First-principles data

Compound	Symmetry	Functional	Result
copper cobalt fluoride CuCoF5	Immm	r²SCAN+U	nearest neighbours (Co–F) 1.76 Å; nearest neighbours (Cu–F) 1.79 Å
Ba2OS	Cmc21	r²SCAN+rVV10	nearest neighbours (Ba–O) 2.50 Å; nearest neighbours (Ba–S) 3.02 Å
Cr2PtN	Pmmn	r²SCAN	nearest neighbours (Cr–N) 2.00 Å; nearest neighbours (Cr–Pt) 2.61 Å
Y3IrGe3	C2/m	r²SCAN	nearest neighbours (Ir–Ge) 2.48 Å; nearest neighbours (Ge–Ge) 2.65 Å; nearest neighbours (Y–Ge) 2.94 Å
intermetallic Co2Ni9Ga	P4/mmm	r²SCAN	nearest neighbours (Co–Ni) 2.46 Å; nearest neighbours (Ni–Ga) 2.47 Å; nearest neighbours (Ni–Ni) 2.47 Å
C15H10O2	P-1	r²SCAN+rVV10	nearest neighbours (C–H) 1.08 Å; nearest neighbours (C–O) 1.23 Å; nearest neighbours (C–C) 1.37 Å
intermetallic Sr8CuGa2	C2/m	r²SCAN	nearest neighbours (Sr–Ga) 3.23 Å; nearest neighbours (Sr–Cu) 3.36 Å
Ba2Sr4Bi3F2	I4/mmm	r²SCAN+rVV10	nearest neighbours (Sr–F) 2.58 Å; nearest neighbours (Ba–F) 3.03 Å; nearest neighbours (Sr–Bi) 3.40 Å
intermetallic WRhPt2	Pmmn	r²SCAN	nearest neighbours (W–Rh) 2.68 Å; nearest neighbours (Rh–Pt) 2.71 Å
thallium tin telluride Tl2Sn3Te4	C2/m	r²SCAN+rVV10	nearest neighbours (Sn–Te) 2.92 Å; nearest neighbours (Tl–Te) 3.21 Å
zinc indium telluride ZnIn2Te4	I-4	r²SCAN+rVV10	nearest neighbours (Zn–Te) 2.66 Å; nearest neighbours (In–Te) 2.81 Å
titanium niobium aluminum carbide Ti3NbAl2C2	P3m1	r²SCAN	nearest neighbours (Ti–C) 2.10 Å; nearest neighbours (Nb–C) 2.19 Å; nearest neighbours (Ti–Al) 2.87 Å
A-site-ordered perovskite Fe4Cu3TbO12	-	r²SCAN+U	nearest neighbours (Cu–O) 1.87 Å; nearest neighbours (Fe–O) 1.99 Å; nearest neighbours (Tb–O) 2.57 Å
CrNa2PN4	I-4	r²SCAN	nearest neighbours (P–N) 1.64 Å; nearest neighbours (Cr–N) 1.78 Å; nearest neighbours (Na–N) 2.43 Å
intermetallic HfZrTiAl	I-4m2	r²SCAN	nearest neighbours (Hf–Ti) 2.94 Å; nearest neighbours (Zr–Al) 2.94 Å
Zn3P6N12Cl	R3m	r²SCAN	nearest neighbours (P–N) 1.59 Å; nearest neighbours (Zn–N) 1.98 Å; nearest neighbours (Zn–Cl) 2.47 Å
ordered Zr2.5Ti0.5Au	P-4m2	r²SCAN	nearest neighbours (Zr–Zr) 2.70 Å; nearest neighbours (Zr–Ti) 2.73 Å; nearest neighbours (Zr–Au) 3.03 Å
Rb2U2S5	Cmce	r²SCAN+rVV10	nearest neighbours (U–S) 2.70 Å; nearest neighbours (Rb–S) 3.29 Å
intermetallic HfIrPdZn	I-4m2	r²SCAN	nearest neighbours (Hf–Ir) 2.75 Å; nearest neighbours (Hf–Pd) 2.75 Å; nearest neighbours (Ir–Zn) 2.75 Å
intermetallic CaY2	Cmcm	r²SCAN	nearest neighbours (Y–Y) 3.56 Å; nearest neighbours (Ca–Ca) 3.69 Å
PuNaGe2Br8	P2/m	r²SCAN+rVV10	nearest neighbours (Ge–Br) 2.69 Å; nearest neighbours (Pu–Br) 2.86 Å; nearest neighbours (Na–Br) 2.88 Å
intermetallic Fe6Ni2Pt	C2/m	r²SCAN	nearest neighbours (Fe–Ni) 2.44 Å; nearest neighbours (Fe–Fe) 2.48 Å; nearest neighbours (Fe–Pt) 2.55 Å
C34H30N4S2	P-1	r²SCAN+rVV10	nearest neighbours (C–H) 1.08 Å; nearest neighbours (C–N) 1.16 Å; nearest neighbours (C–C) 1.37 Å; nearest neighbours (C–S) 1.69 Å
rubidium copper nickel chloride Rb3Cu2NiCl9	P-3m1	r²SCAN+U	nearest neighbours (Ni–Cl) 2.41 Å; nearest neighbours (Cu–Cl) 2.42 Å; nearest neighbours (Rb–Cl) 3.44 Å
PtSe2O5	C2/c	r²SCAN+rVV10	nearest neighbours (Se–O) 1.69 Å; nearest neighbours (Pt–O) 2.02 Å
tantalum tungsten silicide Ta2WSi6	C222	r²SCAN	nearest neighbours (Si–Si) 2.53 Å; nearest neighbours (W–Si) 2.57 Å; nearest neighbours (Ta–Si) 2.59 Å
Cs3ScAs2	Ibam	r²SCAN+rVV10	nearest neighbours (Sc–As) 2.69 Å; nearest neighbours (Cs–Cs) 3.56 Å; nearest neighbours (Cs–As) 3.59 Å
olivine-type Cd2GeO4	Pnma	r²SCAN	nearest neighbours (Ge–O) 1.74 Å; nearest neighbours (Cd–O) 2.25 Å
intermetallic YCuSn	P6_3/mmc	r²SCAN	nearest neighbours (Cu–Sn) 2.58 Å; nearest neighbours (Y–Cu) 3.20 Å
La2Pd3PtSi4	P-4m2	r²SCAN	nearest neighbours (Pd–Si) 2.46 Å; nearest neighbours (Pt–Si) 2.49 Å; nearest neighbours (La–Si) 3.25 Å
La4As2PS	P2/m	r²SCAN+rVV10	nearest neighbours (La–P) 3.01 Å; nearest neighbours (La–As) 3.03 Å; nearest neighbours (La–S) 3.03 Å
intermetallic V2NiPt3	Cmmm	r²SCAN	nearest neighbours (Ni–Pt) 2.68 Å; nearest neighbours (V–Pt) 2.69 Å